Calculated properties

With DFT-PBEsol, we obtain for La2Ni3 (Cmce) a DOS near EF (about ±0.2 eV) of 0.850 states/eV per atom. With DFT-PBEsol, we obtain for Ag8 Cr1 (I4/mmm) a magnetic moment per atom of 0.48 Bohr magnetons per atom. With DFT-PBEsol, we obtain for LaBi3In4O12 (Pm) a calculated energy band gap of 2.74 eV. With HSE12s, we obtain for the (010) face of ordered Ga0.5Al0.5As0.5Sb0.5 (Pmc2_1) (21.6 Å film) an electron affinity of 4.06 eV. Calculations on the Au_Be defect in ordered Na0.5Li0.5BeP (P-3m1) (1 in 8) with hybrid DFT (HSE06) (remark: doubtful: it includes the strain energy of another functional's geometry) yield a substitution energy E_sub of 1.58 eV. With DFT-PBEsol, we obtain for P substituting for Te in Na3TeH (P63/mmc) (1 in 6) a total magnetic moment per cell of 0.999 Bohr magnetons and a maximum local spin moment of 0.279 Bohr magnetons. Calculations on a (110) film of La4 Mg3 Sc1 (about 11 Å thick, with Y for the outermost La) with hybrid DFT (HSE06) yield a DOS near EF (about ±0.2 eV) of 1.013 states/eV per atom. With sX-LDA, we obtain for the (11-20) face of Au1 Ba2 I1 O2 (R-3m) (4.3 Å film) (remark: doubtful: it includes the strain energy of another functional's geometry) a γ_surf of 0.44 J/m2.